Computed values

gaseous MoSF, name: fluorosulfidomolybdenum; CCSD(T)//ωB97X-D3(BJ) (remark: not checked against measurements; a ground state's spin is unsure); adiabatic electron affinity: 1.61 eV; negative-ion vertical detachment energy: 1.83 eV
gaseous SiMe2(nPr), name: dimethyl(propyl)silicon; B2GP-PLYP-D3(BJ)//ωB97X-D3(BJ); adiabatic electron affinity: 0.87 eV
gaseous C2F3I, name: trifluoroiodoethylene; CCSD(T)//ωB97X-D3(BJ) (remark: not checked against measurements); adiabatic electron affinity: 0.95 eV; negative-ion vertical detachment energy: 2.43 eV
gaseous Al(tBu)3, name: tris(tert-butyl)aluminium; PBE0-D3(BJ)//ωB97X-D3(BJ) (remark: not checked against measurements); adiabatic electron affinity: 0.43 eV; negative-ion vertical detachment energy: 1.05 eV
gaseous ZrH(NHMe)3, name: hydridotris(methylamido)zirconium; r²SCAN-D4//ωB97X-D3(BJ) (remark: not checked against measurements; the ion is at best metastable); adiabatic electron affinity: -0.18 eV; negative-ion vertical detachment energy: 0.32 eV
gaseous ZrCp(NMe2)3, name: (cyclopentadienyl)tris(dimethylamido)zirconium; r²SCAN-D4//ωB97X-D3(BJ) (remark: not checked against measurements; the ion is at best metastable); adiabatic electron affinity: -0.12 eV; negative-ion vertical detachment energy: 0.40 eV
gaseous Ge(CH2SiMe3)Cl2, name: dichloro(trimethylsilylmethyl)germanium; ωB97M-V//ωB97X-D3(BJ) (remark: not checked against measurements); adiabatic electron affinity: 2.95 eV
gaseous Zn(Me-amd)2, name: bis(N,N'-dimethylacetamidinato)zinc; PBE0-D3(BJ)//ωB97X-D3(BJ) (remark: not checked against measurements; the ion is at best metastable); adiabatic electron affinity (AEA) for forming the rearranged anion: -0.38 eV; vertical detachment energy of the rearranged anion: 1.35 eV
gaseous SiH2(NHMe2), name: (dimethylamine)dihydridosilicon; r²SCAN-D4//ωB97X-D3(BJ) (remark: not checked against measurements; the ion is at best metastable; a dipole-bound anion wouldn't show in this basis); AEA to a weakly bound anionic complex of fragments: 0.19 eV
gaseous Co(CO)(OH2), name: aqua(carbonyl)cobalt; ωB97M-V//ωB97X-D3(BJ) (remark: not checked against measurements; a ground state's spin is unsure; spin-contaminated); adiabatic electron affinity: 0.19 eV
gaseous SiF(NH2), name: amidofluorosilicon; B2GP-PLYP-D3(BJ)//ωB97X-D3(BJ) (remark: not checked against measurements; the ion is at best metastable); adiabatic electron affinity: -0.34 eV; negative-ion vertical detachment energy: 0.46 eV
gaseous W(OMe)2, name: dimethoxotungsten; r²SCAN-D4//ωB97X-D3(BJ) (remark: not checked against measurements; a ground state's spin is unsure; the ion is at best metastable); adiabatic electron affinity: 0.12 eV
gaseous SeF2, name: selenium difluoride; ωB97M-V//ωB97X-D3(BJ); adiabatic electron affinity: 2.09 eV
gaseous ZrMeCl2, name: dichloro(methyl)zirconium; PBE0-D3(BJ)//ωB97X-D3(BJ) (remark: not checked against measurements; a ground state's spin is unsure); adiabatic electron affinity: 0.99 eV; negative-ion vertical detachment energy: 1.07 eV
gaseous GeMe3(StBu), name: (tert-butanethiolato)trimethylgermane; ωB97M-V//ωB97X-D3(BJ) (remark: not checked against measurements; the ion is at best metastable); adiabatic electron affinity: -0.61 eV; negative-ion vertical detachment energy: 1.16 eV
gaseous CH3C(CH2)2; ωB97M-V//ωB97X-D3(BJ) (remark: not checked against measurements); adiabatic electron affinity: 0.50 eV
gaseous CH3CHNHC(N(CH3)2)NCH(CH3)2; ωB97M-V//ωB97X-D3(BJ) (remark: not checked against measurements); adiabatic electron affinity: 0.22 eV
gaseous Al(iBu)3, name: triisobutylaluminium (TIBA); r²SCAN-D4//ωB97X-D3(BJ) (remark: not checked against measurements; the ion is at best metastable); adiabatic electron affinity: 0.26 eV; negative-ion vertical detachment energy: 1.01 eV
gaseous BCl2(NSi2H6), name: dichloro(disilylamino)borane; B2GP-PLYP-D3(BJ)//ωB97X-D3(BJ) (remark: not checked against measurements; the ion is at best metastable); adiabatic electron affinity: -0.04 eV; negative-ion vertical detachment energy: 1.73 eV
gaseous Ni(OH), name: hydroxonickel; r²SCAN-D4//ωB97X-D3(BJ) (remark: not checked against measurements; a ground state's spin is unsure); adiabatic electron affinity: 1.17 eV; negative-ion vertical detachment energy: 1.28 eV
gaseous CH3NC(CH3)N; ωB97M-V//ωB97X-D3(BJ) (remark: not checked against measurements); adiabatic electron affinity: 1.77 eV
gaseous Zr(MeCp)2(OMe), name: methoxobis(methylcyclopentadienyl)zirconium; r²SCAN-D4//ωB97X-D3(BJ) (remark: not checked against measurements; more diffuse functions might bind the anion more); adiabatic electron affinity: 0.12 eV; negative-ion vertical detachment energy: 0.18 eV
gaseous Zr(MeCp)(OMe), name: methoxo(methylcyclopentadienyl)zirconium; r²SCAN-D4//ωB97X-D3(BJ) (remark: not checked against measurements; a ground state's spin is unsure); adiabatic electron affinity: 0.35 eV; negative-ion vertical detachment energy: 0.34 eV
gaseous GaH(NMe2)2, name: bis(dimethylamido)hydridogallium; ωB97M-V//ωB97X-D3(BJ) (remark: not checked against measurements; the ion is at best metastable); adiabatic electron affinity: -0.04 eV; negative-ion vertical detachment energy: 1.15 eV